Simulation summary

AlS [P63/mmc]; time-dependent r2SCAN; energy of the dominant peak in the electron energy-loss spectrum from time-dependent DFT: 17.3 eV
Al4BCP [#74]; time-dependent r2SCAN; energy of the dominant peak in the electron energy-loss spectrum from time-dependent DFT: 18.3 eV